Calculated properties

Q: What does one-shot HSE06 on r2SCAN+rVV10 orbitals and geometries give for a free-standing (-111) film of 6 cation layers cut from monoclinic (P21/c) HfO2 (bare, doped with 2 Sm for Hf and 1 O vacancy per 44 Å² cell, dopants in the second cation layer) (remark: not checked against measurements)?
A: The solution energy (taking up bixbyite Sm2O3 and giving off monoclinic HfO2) is 0.494 eV per Sm.